Computed values

DFT (LDA) predicts that CdHg₂Te₃ in I4/mmm, no. 139 has a density of states within about 0.2 eV of the Fermi level of 0.540 states/eV per atom.
MACE-MPA-0 (machine-learned potential) gives GeHg₂P₄Sn in I4̄, no. 82 an elastic constant C44 of 26.40 GPa, a Poisson's ratio (Hill average) of 0.348, a longitudinal speed of sound in a polycrystal of 3.966 km/s, a transverse speed of sound in a polycrystal of 1.913 km/s and an elastic Debye temperature of 220.7 K.
optB88-vdW gives B₂Fe in R3̄m, no. 166 a density of states within about 0.2 eV of the Fermi level of 0.577 states/eV per atom.
MACE-MPA-0 (machine-learned potential) predicts that Al₄In₂N₅Sb in P3m1, no. 156 (remark: without LO-TO splitting) has a highest zone-center phonon frequency of 771 cm-1.
SCAN+rVV10 predicts that V3FeAl2C2 in P3m1 has a net magnetic moment of 0.24 μB/atom.
PET-OMat-S (machine-learned potential) gives GeMn₂Si in P2₁, no. 4 ((001) plane strained biaxially by +0.8%) an energy relative to the unstrained cell of 1.297 meV/atom and a mean in-plane stress, positive in tension of 1.963 GPa.
DFT-PBEsol gives AgAuCs₂S₂ in P6̄m2, no. 187 (P6̄m2-type order, 50% pairs of dissimilar atoms) a formation energy of -0.65 eV/atom.
HSE12s predicts that CoMg₅S₆ in C2/m, no. 12 has a largest spin moment on one atom of 2.702 μB.
HSE03 predicts that Ga₄NiRu₂Y in R3̄m, no. 166 (using the YCo₂NiGa₄ cell parameters) has a density of states within about 0.2 eV of the Fermi level of 0.361 states/eV per atom.
DFT-PBEsol gives AuCMnSc₂ in P4/mmm, no. 123 (remark: not the ground state) a lattice constant a of 4.521 Å, a lattice constant c of 3.689 Å, a density of 7.792 g/cm³ and a mean distance to the nearest neighbour of 2.226 Å.
DFT-r2SCAN predicts that Ni₄Pt in Immm, no. 71 has a theoretical band gap of 0.00 eV.
DFT-r2SCAN gives In₂Lu₆O in Fm3̄m, no. 225 (+2% biaxial strain parallel to (001), zero out-of-plane strain) a density of states within about 0.2 eV of the Fermi level of 0.909 states/eV per atom, an energy relative to the unstrained cell of 7.705 meV/atom and a mean in-plane stress, positive in tension of 3.065 GPa.
DFT-PBEsol gives NaAuSe in Cmme a transverse speed of sound in a polycrystal of 1.078 km/s and an elastic Debye temperature of 122.3 K.
DFT-PBEsol gives Tl2GeClBr3 in Immm a lowest optical phonon at the zone centre (negative if imaginary) of -28.88 cm⁻¹, a reflectance at 589 nm of 25.65 %, a refractive index at 589 nm of 2.996, an extinction coefficient at 193 nm of 1.514 and an onset of strong absorption (10 per μm) of 1.698 eV.
DFT-PBEsol predicts that O₄RuTl₄ in C2/m, no. 12 has a volume of 19.1 Å³/atom.
rVV10 predicts that C12H10Cl2HgN2O4 in P-1 (-3% biaxial strain in the (001) plane) has a mean electron effective mass of 4.04 m_e.